Computed values

Crystal	Symmetry	Theory	Result
Ba$_6$P$_2$N	#14	r²SCAN+rVV10	heat of formation -0.90 eV atom⁻¹
prilocaine	#2	r²SCAN+rVV10 shifted to the HSE06 gap	refractive index n at 32° from [100] (λ = 589 nm) 1.61; refractive index at 589 nm at 29° to the c axis 1.74; refractive index at 589 nm for light polarized at 28° to b 1.76
RhFe$_2$Cl$_8$	#8	HSE06	calculated band gap 1.27 eV
Sr$_2$CuO$_5$C	#87	r²SCAN+U	⟨V$_{Bader}$⟩(Sr) 16.4 Å^3; ⟨V$_{Bader}$⟩(Cu) 10.0 Å^3; ⟨V$_{Bader}$⟩(C) 2.9 Å^3; ⟨V$_{Bader}$⟩(O) 13.7 Å^3
WSc$_2$Si$_2$	#127	r2SCAN	Sc-3d N(E$_F$) per eV per Sc atom 0.51; W-5d N(E$_F$) per eV per W atom 1.03; Si-3p N(E$_F$) per eV per Si atom 0.11
K$_6$Si$_2$O$_7$	#14	r2SCAN	C$_{46}$ 1.4 GPa
Al$_4$Pd$_3$MgY$_2$	#115	r2SCAN	⟨V$_{Bader}$⟩(Y) 16.5 Å^3; ⟨V$_{Bader}$⟩(Mg) 6.5 Å^3; ⟨V$_{Bader}$⟩(Pd) 31.8 Å^3; ⟨V$_{Bader}$⟩(Al) 14.0 Å^3
TlSc2IO8	Cmmm	r2SCAN	V$_{zz}$ at the I nucleus 1.97 ×10²¹ V/m²; EFG asymmetry parameter η at the I site 0.57; unsigned quadrupole coupling constant (QCC) of I 32.8 MHz; position of the highest-frequency peak in the iodine NQR spectrum 9.31 MHz
breathing pyrochlore Cr$_4$InLiO$_8$	-	r²SCAN+U	energy above the convex hull 0.0 meV atom⁻¹; D$_{calc}$ 5.07 g/cc
RbK2PbCl5	Immm	HSE06	calculated direct band gap 4.07 eV; calculated fundamental gap including spin–orbit effects 3.27 eV; calculated SOC-corrected minimum direct gap 3.35 eV
C20H22N2O10	P-1	r²SCAN+rVV10	average Bader charge of C 0.43 e; average Bader charge of H 0.31 e; average Bader charge of O -1.27 e; average Bader charge of N -1.38 e
Zn$_9$YCa$_2$	#166	r2SCAN	shear modulus μ 40.1 GPa; elastic modulus 101 GPa; Poisson's coefficient ν 0.26; D$_{calc}$ 5.84 g/cc; bulk modulus 70.2 GPa; A$_U$ 0.04
Ti$_2$Bi$_2$Sr$_2$OF$_2$	#139	r2SCAN	Sr-4d N(E$_F$) per eV per Sr atom 0.012; Bi-6s N(E$_F$) per eV per Bi atom 0.002; Bi-6p N(E$_F$) per eV per Bi atom 0.072; Ti-3d N(E$_F$) per eV per Ti atom 0.16; O-2p N(E$_F$) per eV per O atom 0.008; F-2p N(E$_F$) per eV per F atom 0.001
Ra$_5$HO$_4$	#12	r2SCAN	electronic density of states N(E$_F$) with SO coupling 0.27 per eV per atom
EuCs$_2$Cl$_4$	#139	HSE06	calculated band gap 2.92 eV
AlGa$_2$Pd$_8$	#12	r2SCAN	g(E$_F$) 0.36 per eV per atom
PdCr2Te4	Fd-3m	r²SCAN+rVV10	Pd–Te nearest-neighbor distance 2.60 Å; Cr–Te nearest-neighbor distance 2.71 Å
Ca2NiPt3Ge4	P-4m2	r2SCAN	L* 81; CIELAB a* 3; CIELAB yellow-blue coordinate b* 10; CIELAB chroma C* 10
YSiBO5	P3121	r2SCAN	V/N 10.4 Å³ per atom
Li5Ni5Sn2O12	C2	r²SCAN+U	electron effective mass for density of states calculations 8.1 m_e; effective density of states in the conduction band at 300 K 5.7e+20 cm⁻³; energy difference from the first conduction band to the next with the same spin 1.87 eV; hole effective mass m$_h$* 9.7 m_e; effective hole mass for density of states calculations 9.7 m_e; valence-band effective DOS at 300 K 7.6e+20 cm⁻³
ZnPtCa	#63	r2SCAN	imaginary dielectric function ε$_2$ (interband only) at 0.5 eV 77; imaginary dielectric function ε$_2$ (interband only) at 0.75 eV 50; imaginary dielectric function ε$_2$ (interband only) at 1 eV 24; imaginary dielectric function ε$_2$ (interband only) at 1.25 eV 20; imaginary dielectric function ε$_2$ (interband only) at 1.5 eV 18; imaginary dielectric function ε$_2$ (interband only) at 2 eV 9.2
InAgY$_6$	#139	r2SCAN	shear modulus μ 29.9 GPa; elastic modulus 75.0 GPa; Poisson's coefficient ν 0.25; D$_{calc}$ 5.35 g/cc; bulk modulus 50.6 GPa; A$_U$ 1.0
Sc$_2$OSe$_2$	#12	r2SCAN	energy separation between the two highest valence bands 0.02 eV
C16H20Br4CdN6O8	P-1	r²SCAN+rVV10	in-plane electron effective mass 1.6 m_e; electron effective mass for density of states calculations 4.2 m_e; effective density of states in the conduction band at 300 K 2.2e+20 cm⁻³; energy separation between the two lowest conduction bands 0.13 eV; hole effective mass m$_h$* 4.7 m_e; effective hole mass in the layer plane 3.6 m_e